DFT results

DFT (r2SCAN) run on L12 MgAg3 finished: √⟨u²⟩ per Cartesian component for Mg at 0 K = 0.061 Å, √⟨u²⟩ per Cartesian component for Ag at 0 K = 0.042 Å
r2SCAN+U run on Ni2SiO4 (nickel(II) orthosilicate) (Pnma), T = 300 K finished: wavenumber below which vibrational modes carry 50% of the heat current = 77 1/cm, wavenumber below which vibrational modes carry 90% of the heat current = 169 1/cm
DFT (r2SCAN) run on LaFeSi2 (Cmcm) finished: vibrational Helmholtz free energy at 50 K = 39 meV per atom, vibrational Helmholtz free energy at 100 K = 37 meV per atom, vibrational Helmholtz free energy at 200 K = 22 meV per atom, vibrational Helmholtz free energy at 298 K = -3 meV per atom, vibrational Helmholtz free energy at 600 K = -120 meV per atom, vibrational Helmholtz free energy at 1000 K = -334 meV per atom
HSE06+SOC run on GeSbTe3 (R-3), holes finished: Seebeck coefficient S at T = 900 K and doping concentration 1e+18 cm⁻³ = -52 μV K⁻¹, Seebeck coefficient S at T = 900 K and doping concentration 1e+19 cm⁻³ = 273 μV K⁻¹, Seebeck coefficient S at T = 900 K and doping concentration 1e+20 cm⁻³ = 234 μV K⁻¹, Seebeck coefficient S at T = 900 K and doping concentration 1e+21 cm⁻³ = 72 μV K⁻¹
r2SCAN+SOC run on Na2CdSn (P63/mmc) (remark: The undoped crystal's own electrons and holes change the coefficient by 10 μV/K or more up to 10²⁰ per cm³ at 300 K, up to 10²⁰ at 600 K and up to 10²⁰ at 900 K, and the second set's often at heavier doping and lower temperature too. Those values, of which some even have their sign reversed, hang on the overlap, and on giving electrons and holes the same relaxation time. r2SCAN can close a real gap. HSE06 gives these bands no gap) finished: intrinsic S at T = 300 K (DOS scattering model) = -40 μV K⁻¹, intrinsic S at T = 600 K (DOS scattering model) = -41 μV K⁻¹, intrinsic S at T = 900 K (DOS scattering model) = -32 μV K⁻¹
r2SCAN+SOC run on vacancy-ordered double perovskite cesium hexabromotellurate, electrons in the conduction band finished: (S²σ/τ)_max at T = 300 K = 11 ×10¹⁰ W/(m K² s), (S²σ/τ)_max at T = 600 K = 25 ×10¹⁰ W/(m K² s), (S²σ/τ)_max at T = 900 K = 33 ×10¹⁰ W/(m K² s)
r2SCAN+SOC run on willemite (zinc silicate), valence-band holes (remark: The holes are so heavy that they may hop rather than move in bands, which the calculation assumes) finished: Seebeck coefficient S at T = 900 K and doping concentration 1e+18 cm⁻³ = 829 μV K⁻¹, Seebeck coefficient S at T = 900 K and doping concentration 1e+19 cm⁻³ = 631 μV K⁻¹, Seebeck coefficient S at T = 900 K and doping concentration 1e+20 cm⁻³ = 433 μV K⁻¹, Seebeck coefficient S at T = 900 K and doping concentration 1e+21 cm⁻³ = 238 μV K⁻¹
r2SCAN and HSE06 run on BaSrCu2O4 (Amm2) (remark: signs depend on the cell's orientation) finished: e15 coefficient = 0.16 C/m2, e24 coefficient = -0.47 C/m2, e31 coefficient = -0.17 C/m2, e32 coefficient = 0.10 C/m2, e33 coefficient = -0.22 C/m2
r2SCAN+rVV10 run on BiAsS3 (Pnma) finished: NLO coefficient d_powder = 0.00 pm/V, maximum second-order NLO coefficient d for co-polarized fundamental and SH waves = 0.00 pm/V
HSE06+SOC run on LiBH4 (Pnma), electrons finished: Seebeck coefficient S at T = 600 K and doping concentration 1e+18 cm⁻³ = -789 μV K⁻¹, Seebeck coefficient S at T = 600 K and doping concentration 1e+19 cm⁻³ = -591 μV K⁻¹, Seebeck coefficient S at T = 600 K and doping concentration 1e+20 cm⁻³ = -393 μV K⁻¹, Seebeck coefficient S at T = 600 K and doping concentration 1e+21 cm⁻³ = -202 μV K⁻¹
DFT (r2SCAN) run on α-disodium disulfide finished: dominant Raman mode frequency = 459 1/cm, percentage contribution of the strongest mode to the total integrated Raman intensity = 69, scattering efficiency of the strongest Raman-active phonon = 1300 ×10⁻⁹ per cm per sr, total Raman efficiency S_tot = 1900 ×10⁻⁹ per cm per sr, average electronic contribution to the dielectric constant = 3.48
HSE06+SOC run on BiMg2ScO6 (R3), electrons finished: Seebeck coefficient S at T = 900 K and doping concentration 1e+18 cm⁻³ = -584 μV K⁻¹, Seebeck coefficient S at T = 900 K and doping concentration 1e+19 cm⁻³ = -388 μV K⁻¹, Seebeck coefficient S at T = 900 K and doping concentration 1e+20 cm⁻³ = -203 μV K⁻¹, Seebeck coefficient S at T = 900 K and doping concentration 1e+21 cm⁻³ = -85 μV K⁻¹